compound	symmetry	system	functional	result
α-PbO2	Pbcn	+1.2% shear strain between [001] and [100]	r²SCAN	lowest q = 0 optical phonon frequency ν$_{opt}$ (minus sign if imaginary) 82.44 cm⁻¹
SnWS4	P-6m2	-	r²SCAN+D3(BJ)	average volume per atom 20.2 Å³ per atom